Simulation summary

At the DFT-PBEsol level, GdIr2Ga2 (I4/mmm) (-2% [001] uniaxial strain) shows a calculated band gap of 0.00 eV. At the rev-vdW-DF2 level, CrB-type niobium monoboride (sheared by +4.5% between the [001] and [010] axes) shows a calculated band gap of 0.00 eV. In experiments on unstrained NbB (B_f, Cmcm), the band gap is 0 eV (a metal, no gap). At the HISS+SOC level, ZrPd2Au (I4/mmm) shows a calculated band gap of 0.00 eV. At the DFT-HSE06 level, Sn4STe3 (R-3m) (-1% [11-20] uniaxial strain) shows a calculated band gap of 0.00 eV. According to vdW-DF2, Mg2Cd3SSe4 (R3m) (+1.5% (0001) biaxial strain, out-of-plane dimension fixed) has a calculated band gap of 0.61 eV. According to DFT-HSE06, LuAuOS (Cmme) has a calculated band gap of 0.95 eV. At the optB88-vdW level, HfTi4S4Se6 (P3m1) (-2.4% uniaxial strain along [1-100]) shows a calculated band gap of 0.00 eV. At the DFT-HSE06 level, In2AlGaP3As (Cm) (biaxial ε_∥ = -0.5%, (010) plane) shows a calculated band gap of 1.83 eV. According to DFT-HSE06, In2GaF5 (I4mm) (-1% [110] uniaxial strain) has a calculated band gap of 3.31 eV. At the rVV10 level, HfTaAsP (P-6m2) shows a calculated band gap of 0.00 eV. According to rVV10, LaY2F3At6 (Cm) has a calculated band gap of 1.93 eV. At the AM05 level, MgY2Ag (Fm-3m) shows a calculated band gap of 0.00 eV. According to DFT (LDA), LuPt2Al3 (P6/mmm) has a calculated band gap of 0.00 eV. According to CAM-B3LYP, Mg2SCl2 (P-3m1) has a calculated band gap of 8.11 eV. At the SCAN level, Hf3TaN4 (P4/mmm) shows a calculated band gap of 0.00 eV. According to DFT-r2SCAN, Ca3SbBr3 (Pm-3m) has a calculated band gap of 2.00 eV. According to DFT-PBEsol, Li2AcBSe2S2 (Fmm2) has a calculated band gap of 1.55 eV. According to optB88-vdW, ZnGa2SiAs4 (I-42m) (biaxial ε_∥ = +2%, (100) plane) has a calculated band gap of 0.38 eV. At the DFT (LDA) level, TiInSb (P4/nmm) shows a calculated band gap of 0.00 eV. At the DFT-HSE06 level, WAlO4 (C2/m) (biaxial ε_∥ = -2%, (001) plane) shows a calculated band gap of 2.33 eV. At the HSEsol level, FeIr4Ge3 (P4/mmm) shows a calculated band gap of 0.00 eV. According to WC, Mn3Pt2 (P4/mmm) (-2% uniaxial strain along [100]) (remark: not the ground state; doubtful) has a calculated band gap of 0.00 eV. At the rev-vdW-DF2 level, MgZn4S5 (R3m) shows a calculated band gap of 2.14 eV. According to DD-RSH-CAM, SbI3Br2Cl6 (P-1) (3 GPa) has a calculated band gap of 2.49 eV.